Calculated properties

[a mean-field microkinetic model on r²SCAN+rVV10//rev-vdW-DF2 (worse than guessing on published processes)] thermal atomic layer deposition of Ir by sequential exposure of Ir(100) to (η⁵-C₅H₄Et)Ir(η⁴-1,5-C₈H₁₂) and NH3, doses: 10 Pa for 2 s then 100 Pa for 10 s, with 5 s purges, cod: 1,5-cyclooctadiene (remark: this model missed its lab check; the model has no sink for the precursor's carbon, so any that stays limits growth; no growth of Ir, with solid C favoured; that may be false, as this functional puts deposition too far uphill): net Ir growth per cycle (100 °C) = 0.00 atoms/nm², net Ir growth per cycle (200 °C) = 0.00 atoms/nm², net Ir growth per cycle (300 °C) = 0.00 atoms/nm²